Computed values

Rb2PuZrSe4 (P2/m) | r2SCAN+rVV10 | N(EF) with SOC 0.42 per eV per atom
Ba2N2S (C2/c, #15) | r2SCAN+rVV10 | pressure coefficient of the band gap dE_g/dP 4.0 meV/GPa | theoretical band gap volume deformation potential -0.19 eV | theoretical derivative of the smallest direct gap with respect to ln V -0.23 eV | d ln M/d ln V 0.34 | hydrostatic bulk modulus 47.7 GPa
KLiU2S4 (Cmcm, #63) | r2SCAN shifted to the HSE06 gap | index of refraction along a at a wavelength of 589 nm 1.43 | refractive index at 589 nm for light polarized along b 1.80 | refractive index n in the crystallographic c direction at λ = 589 nm 2.22
Y2CuAu3Si4 (P-4m2, #115) | DFT (r2SCAN) | Im ε_inter at ħω = 3 eV 15 | Im ε_inter at ħω = 5 eV 9.3
Sr2CuAu (P21/m, #11) | DFT (r2SCAN) | reflectivity (450 nm) 45 % | reflectivity (550 nm) 58 % | reflectivity (633 nm) 51 % | reflectivity (650 nm) 51 %
RbCdPuS3 (P21/m, #11) | r2SCAN+rVV10 | energy above the ground-state hull 62 meV per atom | energy of cohesion 4.02 eV per atom | density ρ 5.16 g/cm^3 | spin-orbit-corrected formation energy per atom -1.487 eV per atom
SrLaMgZn (F-43m, #216) | DFT (r2SCAN) | ħω_p (intraband, unscreened) 3.79 eV | lowest plasmon energy 10.45 eV | −ε′/ε″ (633 nm) 0.36 | solar absorptance αs (opaque) 39 % | visible light transmittance of a 10 nm film 32 % | average interband ε₂ between 800 and 2500 nm 31
RbKBa2Br6 (R3, #146) | r2SCAN+rVV10 | m* of holes parallel to the (001) plane 16 m₀ | hole mass parallel to the c-axis 8.3 m₀